DFT results

| compound | space group | case | functional | remark | result |
|---|---|---|---|---|---|
| 2H-BaNiO3 | P63/mmc | - | HSE | - | calculated widest gap near the Fermi level 3.166 eV; calculated gap between filled and empty levels 3.166 eV |
| trigonal Se | - | point defect Sb$_{\mathrm{Se}}$, 1 in every 27 substituted | LDA | doubtful | substitution energy -0.06 eV |